r2SCAN gives a B_{i} center in zinc-blende Si0.5Ge0.5 (an ordered alloy, charge -1, Cs symmetry, local vibrational mode: the 5th highest of 5 found about its light atoms, in a phonon gap) (remark: its lab check passed, but had no case like this; the defect has a further local mode, which wasn't calculated; may depend on the cell's size and k-points) a harmonic frequency of 270 cm-1, an ω_harm (defect B: ¹¹B → ¹⁰B) of 272 cm-1 and a harmonic LVM frequency ω with one ³⁰Si instead of ²⁸Si at a distance of 2.06 Å from the defect B atom of 267 cm-1.
rev-vdW-DF2 predicts that acetic acid adsorbed on bare β-Mo2N(001) (0.69 intact molecules per nm²) (remark: the same calculation in r2SCAN+rVV10 missed its lab check; the surface is metastable, as it has a lower form) has an E_slab+ads − E_slab − E_ads,free of -1.71 eV.
r2SCAN predicts that F (interstitial) at the Al3Sc/TiN coincidence interface ((111)∥(111), N-terminated TiN) (one impurity atom per 0.87 nm², near-coincidence match of 1:4 surface cells, in-plane rotation 0°, misfit accommodated by straining TiN -3.4% and -3.4%) (remark: not checked against measurements; an idealized interface, with no sites tried inside the TiN) has a lowest segregation energy relative to an interstitial site in bulk Al3Sc (negative = favored) of -1.17 eV.
RPBE//rev-vdW-DF2 predicts that SiBr2 on Si-terminated tetragonal WSi2(112) (remark: the same calculation in rev-vdW-DF2 missed its lab check on binding energies) has a ΔG_ads (harmonic approximation, 200 °C, 10 Pa) of -0.11 eV, a ΔG_ads (harmonic approximation, 300 °C, 10 Pa) of 0.16 eV and a ΔG_ads (harmonic approximation, 400 °C, 10 Pa) of 0.42 eV.
HSE06 on r2SCAN geometries predicts that an In atom (bonded to 6 O; 3.42 Å from the defect) at interstitial H (charge -1; as a hydroxyl; nearest metals Ga at 2.5 Å, In at 2.6 Å, Ga at 2.8 Å, In at 3.2 Å and In at 3.3 Å) in amorphous In-Ga oxide (In:Ga = 1:1) (remark: such values missed their lab check, which had only other elements; a learned potential made the glass; metals trap two of the electrons, and in HSE06 such forms are almost never as stable as charge +1) has a quadrupole coupling constant C_Q of ¹¹⁵In of 267 MHz.
ωB97M-V//ωB97X-D3(BJ) gives the gas-phase reaction Si(CH3)3(OCH3) + Si(O)(OSiH3)3 → Si(CH2)(CH3)2(OCH3) + Si(OH)(OSiH3)3 (second reactant: a molecular model of a non-bridging oxygen, which is an Si-O radical; surface modeled: silica) (remark: not checked against measurements) a 298 K reaction enthalpy of -83.5 kJ/mol, a Gibbs free energy of reaction at 100 °C and 1 bar of -85.2 kJ/mol, a Gibbs free energy of reaction at 200 °C and 1 bar of -86.1 kJ/mol, a Gibbs free energy of reaction at 300 °C and 1 bar of -87.3 kJ/mol and a Gibbs free energy of reaction at 400 °C and 1 bar of -88.5 kJ/mol.
r2SCAN gives a Ti_{Ga} center in CuAu-I ordered In0.5Ga0.5As (atomically ordered alloy, global-minimum geometry for each charge state q) (remark: not checked against measurements) a V_rel (q = 0) of 4.8 Å^3, a slope of the defect formation energy versus biaxial strain in the (001) plane (tensile positive) for charge state 0 of -52 meV/% and a change in defect formation energy per % tensile strain, uniaxial stress along tetragonal [100], in charge state 0 of -26 meV/%.
rev-vdW-DF2 gives the reaction of adsorbed NH3 with adsorbed I to form adsorbed NH2 and HI on the N-terminated (10-11) surface of ε-TaN (remark: this method missed its lab check) an E_act vs. separately adsorbed reactants of 2.24 eV.
r2SCAN molecular dynamics predicts that one impact of a neutral 15 eV He atom on bare W(100) slab (normally incident, aimed 0.70 Å from a top-layer W atom and 1.64 Å from one 1.5 Å deep, substrate temperature 0 K, depths relative to the highest substrate atom, negative above it) (remark: one trajectory, not a mean) has a total kinetic energy of the slab atoms after 13.9 fs of 0.57 eV, a total kinetic energy of the slab atoms after 16.6 fs of 0.59 eV, a total kinetic energy of the slab atoms after 24.4 fs of 0.55 eV, a total kinetic energy of the slab atoms after 32 fs of 0.46 eV, a total kinetic energy of the slab atoms after 39.5 fs of 0.35 eV and a total kinetic energy of the slab atoms after 46.9 fs of 0.26 eV.
r2SCAN+rVV10//rev-vdW-DF2 gives the elementary step CHNH* + * → HCN* + H* on Ru(10-11) (remark: the same calculation in rev-vdW-DF2 missed its lab check) an E_TS − E_IS, with the adsorbed reactant as initial state of 1.18 eV.
r2SCAN+rVV10 predicts that a Ta atom (bonded to 5 Cl, and to O of the surface) of intact adsorbed TaCl5 on Ir(111) slab with a p(2×2) array of O adatoms in threefold fcc positions (¼ monolayer) (adsorbate coverage of 0.98 per nm²) (remark: at best metastable, as a reacted form is lower; a bond of the surface opens) has a Ta-Cl bond length (min) of 2.27 Å, a longest Ta–Cl bond length of 2.66 Å, a r(Ta_ads–O_surf) of 1.82 Å and a z − z(top heavy atom of the adsorbate-free surface) of 2.4 Å.
r2SCAN+rVV10 gives the reaction Cu(acac)2 → Cu(acac)* + acac* (dissociative adsorption) on adsorbate-free Rh(111) (cell cross-section 0.99 nm² parallel to the surface) (remark: r2SCAN+rVV10's magnetism here may be an artefact) a ΔZPE of reaction (separated reactants → product) of -0.09 eV.
r2SCAN gives an O atom (bonded to 3 Ga; 2.82 Å from the defect) at an O vacancy holding one H (charge -1; as H on metal; the missing O was bonded to 2 Ga and 2 Zn; nearest metals Ga at 1.4 Å, Ga at 1.7 Å, Ga at 2.1 Å, Ga at 3.0 Å and Ga at 3.6 Å) in a-GaZnO (Ga:Zn = 5:1) (remark: such values missed their lab check; a learned potential made the glass; metals trap two of the electrons, and in HSE06 such forms are almost never as stable as charge +1) a ¹⁷O QCC (C_Q) of 6.42 MHz and an EFG tensor asymmetry of 0.76.
HSE06 gives a nearest-neighbor Va_{N}–B_{Al} pair in wurtzite AlN in P6_3mc (lowest-energy structure taken separately for each charge) (remark: not checked against measurements) a trace of the relaxation volume tensor for q = -1, E_F at the VBM of -2.9 Å^3, a relaxation volume for q = -1, E_F at the CBM of -9.9 Å^3, a dE_f/dε_∥ ((001) biaxial strain, tension positive, charge state -1, E_F = E_VBM) of -93 meV/%, a strain sensitivity of the defect formation energy under [100] uniaxial tensile stress, signed minimum over orientations (q = -1, Fermi level at VBM) of -58 meV/% and a max. dE_f/dε over orientations (uniaxial stress ∥ [100], tensile ε > 0, q = -1, E_F = E_VBM) of -18 meV/%.
ωB97M-V//ωB97X-D3(BJ) gives the gas-phase dissociation Ru(Me-amd)2(CO)2⁺ → Ru(Me-amd)2(CO) + CO⁺ (Me-amd: N,N'-dimethylacetamidinato) (remark: not checked against measurements) a ΔE of dissociation at 0 K of 9.12 eV.
optB88-vdW//PBE0-D3(BJ) predicts that the gas-phase reaction AlH2(dmap) → AlH2(CH3NCH2CH(CH3)O) + CH3 (dmap: 1-dimethylamino-2-propoxide) (remark: not checked against measurements) has a ΔH_298K of reaction of 296.2 kJ/mol.